Calculated properties

formula  case  theory  remark  ¹⁷O quadrupolar coupling constant C_Q [MHz]
melt-quenched amorphous InGaZnO4 (quench rate 3 K/ps)  O atom (bonded to 2 In and 2 Ga; 3.29 Å from the defect) at an O vacancy (charge 0; the missing O was bonded to 1 In, 1 Ga and 1 Zn; nearest metals Ga at 1.5 Å, Zn at 1.8 Å, In at 1.8 Å, In at 3.4 Å and Zn at 3.4 Å)  HSE06 on r2SCAN geometries  such values missed their lab check; a learned potential made the glass; the sign means little, as η is near 1  2.83